{"formula": "Ge_Si defect 2.3 Å beneath the Mo/Si-terminated tetragonal MoSi2(110) surface", "xc": "RPBE on rescaled rev-vdW-DF2 geometries", "remark": "the same calculation in rev-vdW-DF2 missed its lab check on pure metals", "substitution energy of Ge for Si relative to bulk Ge and bulk Si [eV]": 0.77, "segregation energy E_seg with respect to the same type of site at a depth of 4.5 Å (negative if this site is favoured) [eV]": 0.06}